{"formula": "MoSi2 (molybdenum disilicide)", "sg": "I4/mmm", "case": "S_i defect", "xc": "DFT-PBEsol", "remark": "not checked against measurements; a host atom left its site as it relaxed; may not be converged with the cell's size", "formation energy relative to the most stable S site in the extreme Mo-rich limit, where a native defect has zero formation energy [eV]": 6.47, "formation energy relative to the most stable S site in the extreme Si-rich limit, where a native defect has zero formation energy [eV]": 4.69, "ΔEf relative to the most stable S site (midpoint chemical potentials) [eV]": 5.04}
{"formula": "RuAl (ruthenium aluminide)", "sg": "Pm-3m", "case": "S_Ru defect", "xc": "RPBE", "remark": "not checked against measurements", "formation energy relative to the most stable S site in the extreme Ru-rich limit, where a native defect has zero formation energy [eV]": 2.04, "formation energy relative to the most stable S site in the extreme Al-rich limit, where a native defect has zero formation energy [eV]": 0.00, "ΔEf relative to the most stable S site (midpoint chemical potentials) [eV]": 1.00}
{"formula": "NiSi (nickel monosilicide)", "sg": "Pnma", "case": "S_Ni defect", "xc": "RPBE", "remark": "not checked against measurements", "formation energy relative to the most stable S site in the extreme Ni-rich limit, where a native defect has zero formation energy [eV]": 3.23, "formation energy relative to the most stable S site in the extreme Si-rich limit, where a native defect has zero formation energy [eV]": 0.00, "ΔEf relative to the most stable S site (midpoint chemical potentials) [eV]": 1.36}
{"formula": "W (tungsten)", "sg": "Im-3m", "case": "S_i defect", "xc": "DFT-PBEsol", "remark": "not checked against measurements; may not be converged with the cell's size", "formation energy relative to the most stable S site [eV]": 3.48}
{"formula": "Al3Sc (scandium trialuminide)", "sg": "Pm-3m", "case": "off-center S on the Sc site", "xc": "DFT (r2SCAN)", "remark": "not checked against measurements", "formation energy relative to the most stable S site in the extreme Al-rich limit, where a native defect has zero formation energy [eV]": 0.00, "formation energy relative to the most stable S site in the extreme Sc-rich limit, where a native defect has zero formation energy [eV]": 2.98, "ΔEf relative to the most stable S site (midpoint chemical potentials) [eV]": 1.25}
{"formula": "NiAl (nickel monoaluminide)", "sg": "Pm-3m", "case": "S_i defect", "xc": "DFT (r2SCAN)", "remark": "not checked against measurements; may not be converged with the cell's size", "formation energy relative to the most stable S site in the extreme Ni-rich limit, where a native defect has zero formation energy [eV]": 2.69, "formation energy relative to the most stable S site in the extreme Al-rich limit, where a native defect has zero formation energy [eV]": 2.55, "ΔEf relative to the most stable S site (midpoint chemical potentials) [eV]": 2.18}